DFT results

[HSE06 + spin-orbit coupling] CaSn₂S₃ in I4/mmm, p-type transport: highest power factor over relaxation time (with a coefficient of at least 100 microvolt per K, 900 K) = 40 ×10¹⁰ W/(m K² s)
[HSE] Pr2O2Te in I4/mmm, electrons: highest power factor over relaxation time (300 K) = 15 ×10¹⁰ W/(m K² s), highest power factor over relaxation time (600 K) = 30 ×10¹⁰ W/(m K² s), highest power factor over relaxation time (900 K) = 44 ×10¹⁰ W/(m K² s)
[HSE06 + spin-orbit coupling] BiCuSCl₂ in Cmcm, p-type transport: highest power factor over relaxation time (300 K) = 17 ×10¹⁰ W/(m K² s), highest power factor over relaxation time (600 K) = 33 ×10¹⁰ W/(m K² s), highest power factor over relaxation time (900 K) = 43 ×10¹⁰ W/(m K² s)
[r2SCAN + spin-orbit coupling] ordered GeSe₀.₂₅S₀.₇₅ in Pm, mobile electrons (remark: The undoped crystal's own electrons and holes change the coefficient by 10 μV/K or more up to 10¹⁸ per cm³ at 900 K, and the second set's often at heavier doping and lower temperature too. Those values hang on the gap, and on giving electrons and holes the same relaxation time. r2SCAN usually makes a gap too narrow. HSE06 gives these bands a gap of 1.05 eV): highest power factor over relaxation time (with a coefficient of at least 100 microvolt per K, 300 K) = 6.7 ×10¹⁰ W/(m K² s), highest power factor over relaxation time (with a coefficient of at least 100 microvolt per K, 600 K) = 24 ×10¹⁰ W/(m K² s)
[HSE06 + spin-orbit coupling] Ca₁₂Al₁₄O₃₃ (C12A7) in I-4, p-type transport (remark: The holes are so heavy that they may hop rather than move in bands, which the calculation assumes): highest power factor over relaxation time (300 K) = 0.073 ×10¹⁰ W/(m K² s), highest power factor over relaxation time (600 K) = 0.039 ×10¹⁰ W/(m K² s), highest power factor over relaxation time (900 K) = 0.026 ×10¹⁰ W/(m K² s)
[r2SCAN + spin-orbit coupling] Bi₄O₄Se₃ in Amm2, mobile electrons (remark: The undoped crystal's own electrons and holes change the coefficient by 10 μV/K or more up to 10¹⁹ per cm³ at 600 K and up to 10²⁰ at 900 K, and the second set's often at heavier doping and lower temperature too. Those values, of which some even have their sign reversed, hang on the gap, and on giving electrons and holes the same relaxation time. r2SCAN usually makes a gap too narrow. HSE06 gives these bands a gap of 0.71 eV): highest power factor over relaxation time (300 K) = 5.1 ×10¹⁰ W/(m K² s), highest power factor over relaxation time (600 K) = 14 ×10¹⁰ W/(m K² s), highest power factor over relaxation time (900 K) = 25 ×10¹⁰ W/(m K² s)
[HSE06 + spin-orbit coupling] SbO₂ (antimony tetroxide) in Pnna, mobile electrons: highest power factor over relaxation time (300 K) = 7.0 ×10¹⁰ W/(m K² s), highest power factor over relaxation time (600 K) = 17 ×10¹⁰ W/(m K² s), highest power factor over relaxation time (900 K) = 27 ×10¹⁰ W/(m K² s)
[r2SCAN + spin-orbit coupling] BaGaSbO₅ in C2/c, mobile electrons: highest power factor over relaxation time (300 K) = 2.4 ×10¹⁰ W/(m K² s), highest power factor over relaxation time (600 K) = 6.6 ×10¹⁰ W/(m K² s), highest power factor over relaxation time (900 K) = 12 ×10¹⁰ W/(m K² s)
[HSE06 + spin-orbit coupling] CaGaB3O7 in Cmme, holes: highest power factor over relaxation time (300 K) = 21 ×10¹⁰ W/(m K² s), highest power factor over relaxation time (600 K) = 34 ×10¹⁰ W/(m K² s), highest power factor over relaxation time (900 K) = 37 ×10¹⁰ W/(m K² s)
[HSE06 + spin-orbit coupling] Ga₂TeSe₂ in I4₁md, p-type transport: highest power factor over relaxation time (300 K) = 4.6 ×10¹⁰ W/(m K² s), highest power factor over relaxation time (600 K) = 12 ×10¹⁰ W/(m K² s), highest power factor over relaxation time (900 K) = 18 ×10¹⁰ W/(m K² s)
[r2SCAN + spin-orbit coupling] MoN₂ (molybdenum dinitride) in P-6m2, p-type transport (remark: The undoped crystal's own electrons and holes change the coefficient by 10 μV/K or more up to 10¹⁸ per cm³ at 900 K, and the second set's often at heavier doping and lower temperature too. Those values hang on the gap, and on giving electrons and holes the same relaxation time. r2SCAN usually makes a gap too narrow. HSE06 gives these bands a gap of 1.17 eV): highest power factor over relaxation time (300 K) = 6.5 ×10¹⁰ W/(m K² s), highest power factor over relaxation time (600 K) = 24 ×10¹⁰ W/(m K² s), highest power factor over relaxation time (900 K) = 48 ×10¹⁰ W/(m K² s)
[r2SCAN + spin-orbit coupling] Ba₃Ge₂N₂ in P2₁/m, mobile electrons (remark: The undoped crystal's own electrons and holes change the coefficient by 10 μV/K or more up to 10²¹ per cm³ at 300 K, up to 10²¹ at 600 K and up to 10²¹ at 900 K, and the second set's often at heavier doping and lower temperature too. Those values hang on the overlap, and on giving electrons and holes the same relaxation time. r2SCAN can close a real gap. HSE06 gives these bands no gap): highest power factor over relaxation time (300 K) = 0.32 ×10¹⁰ W/(m K² s), highest power factor over relaxation time (600 K) = 1.5 ×10¹⁰ W/(m K² s), highest power factor over relaxation time (900 K) = 3.6 ×10¹⁰ W/(m K² s)